DFT results

formula & space group & case & theory & remark & result \\
\hline
silicon & Fd-3m & Hf_Si at the ESF on the (111) plane, charge state 0 & PBEsol on rescaled r2SCAN geometries (VASP) & not checked against measurements; a lower structure may be missing & ΔE_seg (site adjacent to the fault plane, nearest position, negative = segregation favored) -0.723 eV \\
the reaction Al(N(CH3)2)3Cl* → Al(N(CH3)2)2Cl* + N(CH3)2* on Al/Rh-terminated RhAl(110) & - & - & r2SCAN+rVV10//rev-vdW-DF2 & the same calculation in rev-vdW-DF2 missed its lab check; the barrier may be too low, as DFT didn't follow the whole path & barrier height from the adsorbed reactant to the transition state 0.70 eV \\
fluorinated alpha-Al2O3(0001), 15.3 F/nm² & - & reaction Al* + F* + CF3COOH(g) → Al(CF3COO)* + HF(g) at a top Al atom (originally bonded to 3 O and 3 F), 1.37 nm² slab cell & HSE06-D3(BJ)//r2SCAN+rVV10 & not checked against measurements & ΔE_uptake of the ligand 0.81 eV \\
the gas-phase dissociative ionization e⁻ + NiCl2 → NiCl + Cl⁺ + 2 e⁻ & - & - & CCSD(T)//ωB97X-D3(BJ) & not checked against measurements & thermochemical reaction threshold ΔE(0 K) 16.82 eV \\
bare W(110) surface & - & Hf(NO3)4 adsorbed on a full inhibitor layer of acetylacetone (enol) (bound by Hacac → C5H7O2* + ½ H2; 2.7 per nm²), 10 Pa gas pressure, 1.48 nm² cell & transition-state theory on optB88-vdW//r2SCAN+rVV10 & not checked against measurements; with estimated vibrations & common logarithm of the fraction of sites occupied by the intact molecule at equilibrium at 250 °C, disregarding reactions -5.0 \\
a-InGaZnO (In:Ga:Zn = 3:2:1) & - & O atom (bonded to 1 In and 2 Ga at 1.83 to 2.08 Å), defect-free quenched configuration #2 & LAK on r2SCAN geometries & such values missed their lab check; a learned potential made the glass & ¹⁷O quadrupolar coupling constant C_Q 4.70 MHz \\
amorphous oxide of In and Ga in the atomic ratio 1:1 & - & O atom (bonded to 2 In and 1 Ga; 3.11 Å from the defect) at interstitial H (charge -1; as a hydroxyl; nearest metals In at 2.7 Å, In at 2.7 Å, Ga at 2.9 Å, In at 3.0 Å and In at 3.0 Å) & DFT-r2SCAN & not checked against measurements; a learned potential made the glass; metals trap two of the electrons, and in HSE06 such forms are almost never as stable as charge +1; without the cell's charged background, about 0.2 eV higher per unit of positive charge; with the core hole its sign may differ & O 1s binding energy shift in the initial-state approximation, relative to the O mean in the pristine film -0.13 eV; defect-induced initial-state shift in the O 1s binding energy of the same atom -0.02 eV \\
211 MAX phase AlNb2C & - & - & RPBE & not checked against measurements & G/A (ballistic) across (0001) 0.282 ×10¹⁵ S/m²; G/A (ballistic) across (10-10) 0.646 ×10¹⁵ S/m²; G/A (ballistic) across (11-20) 0.649 ×10¹⁵ S/m²; G/A (ballistic) across (10-11) 0.639 ×10¹⁵ S/m²; direction-averaged specific Sharvin conductance 0.552 ×10¹⁵ S/m² \\
the gas-phase dissociative electron attachment e⁻ + MoCl(NMe2) → MoCl + NMe2⁻ & - & - & ωB97M-V//ωB97X-D3(BJ) & not checked against measurements & thermochemical reaction threshold ΔE(0 K) 2.46 eV \\
reaction MoH* → Mo* + H* on Mo/N-terminated β-Mo2N(001) & - & - & harmonic transition-state theory on RPBE//rev-vdW-DF2 & - & log10 of the forward rate coefficient in s⁻¹ at 200 °C 9.3; log10 of the forward rate coefficient in s⁻¹ at 300 °C 10.1; log10 of the forward rate coefficient in s⁻¹ at 400 °C 10.6; log10 kb (s⁻¹ per site, unit coverages) at 300 °C 11.5 \\
zinc-blende Ge0.5Si0.5 & F-43m & Sn(Si), modeled as ordered, uncharged defect & DFT-PBEsol & - & isotropic on-site force constant of Sn 11.5 eV/Å² \\
hydroxylated bixbyite In2O3(111) surface with 3.4 bridging OH/nm² & - & band of the O-H stretch of OH bonded to two In (one mode per cell) at the reacting site before the step O-H* + MoO2Cl2 → O-MoO2Cl* + HCl, 1.8 nm² per periodic cell & DFT-PBEsol & not checked against measurements; rough, from few k-points & in-plane IR intensity per cell (x + y) 0.4 km/mol \\
gas-phase dissociation SiH3(OiPr) → SiH3 + OiPr & - & - & r2SCAN-D4//ωB97X-D3(BJ) & not checked against measurements & BDE at 0 K 4.41 eV \\
gas-phase dissociative ionization e⁻ + NiCpH → NiH⁺ + Cp + 2 e⁻ & - & - & PBE0-D3(BJ)//ωB97X-D3(BJ) & not checked against measurements & thermochemical reaction threshold ΔE(0 K) 11.31 eV \\
the gas-phase ion-pair formation e⁻ + GeCl3(O2CH) → GeCl2(O2CH)⁺ + Cl⁻ + e⁻ & - & - & PBE0-D3(BJ)//ωB97X-D3(BJ) & not checked against measurements & thermochemical reaction threshold ΔE(0 K) 7.83 eV \\
reaction Ru(tmm)(CO)3(g) + 3 H2(g) → Ru(s) + C2H4(g) + 3 CO(g) + 2 CH4(g) & - & tmm: trimethylenemethane & ωB97M-V with measured sublimation enthalpies & this method missed its lab check & 298 K reaction enthalpy -1.03 eV \\